According to HSE06 with spin–orbit coupling, a GaSb<sub>0.6875</sub>As<sub>0.3125</sub>/AlAs heterostructure, strained to In<sub>0.21</sub>Al<sub>0.79</sub>As (110) has an E<sub>c</sub>(AlAs) - E<sub>c</sub>(GaSb0.6875As0.3125) of 0.0859 eV, an E<sub>v</sub>(GaSb0.6875As0.3125) - E<sub>v</sub>(AlAs) of 1.38 eV, a theoretical bandgap of GaSb0.6875As0.3125 of 0.459 eV and a theoretical bandgap of AlAs of 1.93 eV.